{"formula": "SrAg3", "sg": "No. 194", "xc": "optB88-vdW", "remark": "doubtful", "D(E) averaged from about 0.2 eV below to about 0.2 eV above EF [states/eV per atom]": 0.313}
{"formula": "Sn2SiGe2", "sg": "No. 160", "case": "under biaxial strain of -2.4% in the (0001) plane", "xc": "TM", "D(E) averaged from about 0.2 eV below to about 0.2 eV above EF [states/eV per atom]": 0.140}
{"formula": "TiCoNi2", "sg": "No. 123", "xc": "mBEEF", "D(E) averaged from about 0.2 eV below to about 0.2 eV above EF [states/eV per atom]": 0.409, "⟨vF⟩ [10⁵ m/s]": 2.350, "near-EF spin polarization [%]": -87.64, "largest atomic spin magnetic moment [μB]": 0.922}
{"formula": "TiMoReSe6", "sg": "No. 8", "case": "under biaxial strain of -2.4% in the (010) plane", "xc": "vdW-DF3-opt1", "D(E) averaged from about 0.2 eV below to about 0.2 eV above EF [states/eV per atom]": 0.255}
{"formula": "Ti6GaSi", "sg": "No. 187", "xc": "AM05", "D(E) averaged from about 0.2 eV below to about 0.2 eV above EF [states/eV per atom]": 0.741}
{"formula": "WRhCoCu", "sg": "F-43m", "xc": "r²SCAN-L", "D(E) averaged from about 0.2 eV below to about 0.2 eV above EF [states/eV per atom]": 0.610, "⟨vF⟩ [10⁵ m/s]": 2.363, "near-EF spin polarization [%]": 78.05, "largest atomic spin magnetic moment [μB]": 1.070}
{"formula": "KTcCl6", "sg": "No. 166", "case": "[1-100]–[11-20] shear strain: +3.38%", "xc": "r²SCAN", "D(E) averaged from about 0.2 eV below to about 0.2 eV above EF [states/eV per atom]": 1.370, "energy relative to the unstrained structure [meV atom⁻¹]": 0.194, "shearing stress (τ) [GPa]": 0.084}
{"formula": "Cr3RuAl4", "sg": "No. 123", "xc": "r²SCAN", "D(E) averaged from about 0.2 eV below to about 0.2 eV above EF [states/eV per atom]": 0.326, "near-EF spin polarization [%]": -50.90, "largest atomic spin magnetic moment [μB]": 3.146}
{"formula": "VCrMnGe", "sg": "No. 216", "case": "uniaxially strained by -3.6% along [110]", "xc": "WC", "remark": "doubtful", "D(E) averaged from about 0.2 eV below to about 0.2 eV above EF [states/eV per atom]": 0.845, "⟨vF⟩ [10⁵ m/s]": 2.020, "μ_orb of the most magnetic element [μB]": 0.012}
{"formula": "Pd3Ga", "sg": "P63/mmc", "case": "on the lattice of Pd3Al", "xc": "PBEsol", "D(E) averaged from about 0.2 eV below to about 0.2 eV above EF [states/eV per atom]": 0.882}
{"formula": "Ta2W3", "sg": "No. 166", "xc": "r²SCAN+rVV10", "D(E) averaged from about 0.2 eV below to about 0.2 eV above EF [states/eV per atom]": 0.532}
{"formula": "BaZrP2", "sg": "No. 166", "xc": "PBEsol", "D(E) averaged from about 0.2 eV below to about 0.2 eV above EF [states/eV per atom]": 0.200, "⟨vF⟩ [10⁵ m/s]": 5.384, "Hill-averaged shear modulus GH [GPa]": 44.64, "isotropic Young's modulus in the Voigt–Reuss–Hill (VRH) scheme [GPa]": 112.1, "C11 [GPa]": 123.5, "C12 [GPa]": 36.82}
{"formula": "SnTe2", "sg": "P63mc", "case": "-3% biaxial strain in the (0001) plane", "xc": "HSE06", "D(E) averaged from about 0.2 eV below to about 0.2 eV above EF [states/eV per atom]": 0.227}
{"formula": "Si7C", "sg": "No. 6", "case": "at a pressure of 5 GPa", "xc": "GFN1-xTB (tight binding)", "D(E) averaged from about 0.2 eV below to about 0.2 eV above EF [states/eV per atom]": 0.068}
{"formula": "Zn3Sb2", "sg": "No. 12", "case": "under biaxial strain of -1.2% in the (010) plane", "xc": "LDA", "D(E) averaged from about 0.2 eV below to about 0.2 eV above EF [states/eV per atom]": 0.039, "energy relative to the unstrained structure [meV atom⁻¹]": 2.434, "mean in-plane normal stress in the tension-positive convention [GPa]": -1.405}
{"formula": "CrAu5As", "sg": "No. 123", "xc": "PBEsol", "remark": "not the ground state", "D(E) averaged from about 0.2 eV below to about 0.2 eV above EF [states/eV per atom]": 0.513, "near-EF spin polarization [%]": 16.65, "largest atomic spin magnetic moment [μB]": 3.601, "μ_orb of the most magnetic element [μB]": -0.033}
{"formula": "L10 NbIr", "case": "uniaxially strained by -2% along [001]", "xc": "HSEsol", "D(E) averaged from about 0.2 eV below to about 0.2 eV above EF [states/eV per atom]": 0.603, "⟨vF⟩ [10⁵ m/s]": 8.337}
{"formula": "FePt2Ni", "sg": "No. 139", "xc": "TM", "D(E) averaged from about 0.2 eV below to about 0.2 eV above EF [states/eV per atom]": 0.901, "⟨vF⟩ [10⁵ m/s]": 3.256, "near-EF spin polarization [%]": -50.56, "largest atomic spin magnetic moment [μB]": 3.087}
{"formula": "AgSbTe2", "sg": "Amm2", "xc": "r²SCAN", "D(E) averaged from about 0.2 eV below to about 0.2 eV above EF [states/eV per atom]": 0.363, "⟨vF⟩ [10⁵ m/s]": 6.209}
{"formula": "Hf4SnBN4", "sg": "I4/m", "xc": "revTPSS", "D(E) averaged from about 0.2 eV below to about 0.2 eV above EF [states/eV per atom]": 0.275}
{"formula": "La3In2Ga", "sg": "P-3m1", "xc": "HSE06", "D(E) averaged from about 0.2 eV below to about 0.2 eV above EF [states/eV per atom]": 0.334, "Hill-averaged shear modulus GH [GPa]": 27.98, "isotropic Young's modulus in the Voigt–Reuss–Hill (VRH) scheme [GPa]": 71.32, "C11 [GPa]": 100.1, "C12 [GPa]": 34.07, "C13 [GPa]": 22.92}
{"formula": "In4AlN3As2", "sg": "No. 8", "case": "+2% strain along [010], no Poisson relaxation", "xc": "r²SCAN+D3(BJ)", "D(E) averaged from about 0.2 eV below to about 0.2 eV above EF [states/eV per atom]": 0.057}
{"formula": "TaTiMn4B2", "sg": "No. 38", "case": "uniaxially strained by +2.4% along [100]", "xc": "r²SCAN", "remark": "doubtful", "D(E) averaged from about 0.2 eV below to about 0.2 eV above EF [states/eV per atom]": 0.586, "near-EF spin polarization [%]": -0.79, "largest atomic spin magnetic moment [μB]": 2.629, "energy relative to the unstrained structure [meV atom⁻¹]": 5.823, "applied uniaxial stress (σ > 0 for tension) [GPa]": 6.625}
{"formula": "HfGaB4", "sg": "No. 71", "xc": "AM05", "D(E) averaged from about 0.2 eV below to about 0.2 eV above EF [states/eV per atom]": 0.185}